Computed values

According to DFT-HSE06, the (010) face of Ca4Hf4O11 (Pm, monoclinic) (terminated by 2 O, with 2 Hf, 2 O and Ca2O2 beneath, from the bulk band edges) has an E_vac − E_CBM of 1.1 eV.